{"compound": "MgScIrNi", "space_group": "F-43m, no. 216", "system": "(110)-oriented surface, thickness t = 6.6 Å", "method": "r²SCAN+rVV10", "γ_surf [J m⁻²]": 1.93}
{"compound": "Sc2In3", "space_group": "P4/m, no. 83", "system": "(100)-oriented surface, thickness t = 3.5 Å", "method": "DFT-r2SCAN", "γ_surf [J m⁻²]": 1.11}
{"compound": "Ti2ZnO", "space_group": "Cmcm, no. 63", "system": "(001)-oriented surface, thickness t = 6.2 Å", "method": "DFT-HSE06", "remark": "doubtful: it includes the strain energy of another functional's geometry", "γ_surf [J m⁻²]": 1.41}
{"compound": "CsZnAs", "space_group": "C2/m", "system": "(010) surface, 8.3 Å film", "method": "TM", "remark": "doubtful: it includes the strain energy of another functional's geometry", "γ_surf [J m⁻²]": 0.50}
{"compound": "SrCaO4", "space_group": "C2/m, no. 12", "system": "(010)-oriented surface, thickness t = 9.5 Å", "method": "DFT-r2SCAN", "γ_surf [J m⁻²]": 0.69}
{"compound": "A15 elemental iron", "system": "(001)-oriented surface, thickness t = 7.2 Å", "method": "r²SCAN+rVV10", "remark": "doubtful: it includes the strain energy of another functional's geometry", "γ_surf [J m⁻²]": 2.72, "observed": "Fe (phase not stated): mean surface energy = 1.95 J/m² (solid-vapor surface)"}
{"compound": "TiNi8", "space_group": "I4/mmm, no. 139", "system": "(110)-oriented surface, thickness t = 15.8 Å", "method": "MEAM (force field)", "γ_surf [J m⁻²]": 1.79}
{"compound": "zirconium(II) bromide", "space_group": "R-3, no. 148", "system": "(10-11)-oriented surface, thickness t = 14.5 Å", "method": "DFT-PBEsol", "γ_surf [J m⁻²]": -0.05}